RPBE//rev-vdW-DF2 run on SiHCl2 adsorbate on Rh(111) (remark: the same calculation in rev-vdW-DF2 missed its lab check) finished: formation energy taking HCl(g), SiH4(g) and H2(g) as reference states = -2.08 eV
RPBE//rev-vdW-DF2 run on Ru(10-15) with adsorbed cyclo-C(CHCH3)CCHCHCH (remark: the same calculation in rev-vdW-DF2 missed its lab check) finished: ΔE_form (ref. CH4(g) and H2(g)) = 7.94 eV
rev-vdW-DF2 run on SiCl2F adsorbed on Si-terminated tetragonal WSi2(112) (remark: this method missed its lab check; some starts fell apart, so it may be short-lived) finished: formation energy relative to HF(g), SiH4(g), HCl(g) and H2(g) = -3.89 eV
HISS run on vacant O site near the boundary between non-crystalline Al2O3 and non-crystalline InGaZnO4, 6.4 Å deep in a-InGaZnO4 from interface 1, bonded to 2 In and 2 Zn, for EF at the valence band edge of a-InGaZnO4 and O2 molecules as the reservoir (remark: one site in one model; not checked against measurements) finished: formation energy (q = +1) = 0.63 eV, formation energy (q = 0) = 3.50 eV